According to r²SCAN, the (101) facet of Zn₃Au₂Nb (P4/mmm) (film thickness 11.1 Å) has a N(E) within ~0.2 eV of EF of 0.501 states/eV per atom.

At the r²SCAN level, Al₅Ni₂RhRu₂ (P4mm) shows a N(E) within ~0.2 eV of EF of 0.422 states/eV per atom.

At the r²SCAN level, the (010) facet of RuTi₃ (Immm) (film thickness 4.4 Å) shows a N(E) within ~0.2 eV of EF of 1.546 states/eV per atom.

According to r2SCAN+D3(BJ), Sn₂VSe₆ (R3̄) (remark: not the ground state; doubtful) has a N(E) within ~0.2 eV of EF of 0.434 states/eV per atom.

According to PBEsol, the (100) surface of MgMnP (P4/nmm) (3.7 Å film) has a N(E) within ~0.2 eV of EF of 0.624 states/eV per atom, a spin polarisation of the electronic states near the Fermi level of -4.50 % and a maximum site-projected spin moment of 2.070 Bohr magnetons.

At the HSE06 level, the (110) facet of AlAgYLa (P4mm) (film thickness 10.1 Å) shows a N(E) within ~0.2 eV of EF of 0.618 states/eV per atom.

According to PBEsol, the (100) facet of Zn₂LaMg₂ (I4/mmm) (film thickness 6.5 Å) has a N(E) within ~0.2 eV of EF of 0.907 states/eV per atom.

At the PBEsol level, BiZnFr (P6̄m2) shows a N(E) within ~0.2 eV of EF of 0.070 states/eV per atom, a VRH shear modulus G of 12.99 GPa, a polycrystalline Young's modulus (Hill) of 32.67 GPa, an elastic constant C11 of 53.82 GPa, an elastic constant C12 of 23.30 GPa and an elastic constant C13 of 6.67 GPa.

According to HSE06, the (110) facet of Al₂RhTa (P4/mmm) (film thickness 12.4 Å) (remark: doubtful) has a N(E) within ~0.2 eV of EF of 0.366 states/eV per atom.

At the PBEsol level, the (001) facet of Pd₂AsTe (P2₁/c) (film thickness 8.6 Å) shows a N(E) within ~0.2 eV of EF of 0.499 states/eV per atom.

At the HSE06 level, the (001) surface of ZrTe2 (C2/m) (14.5 Å film) shows a N(E) within ~0.2 eV of EF of 0.245 states/eV per atom.

At the r²SCAN level, YRh4Ga2Al (R-3m) shows a N(E) within ~0.2 eV of EF of 0.235 states/eV per atom.